Simulation summary

## α-cristobalite SiO2(101) slab with single (Q3) silanols at a coverage of 4.9 nm⁻², C atom (in C2F3O2; bonded to 3 F and C) of the adsorbed product of the step OH* + CF3COOH → O2CCF3* + H2O, at a coverage of 0.61/nm²
HSE06 ΔSCF on r2SCAN+rVV10 geometries results
remark: not checked against measurements; the product may have lower forms
C 1s core-level shift (CLS) from the line of C with bonds to 3 F and to C in gas-phase CF3COOH: -0.63 eV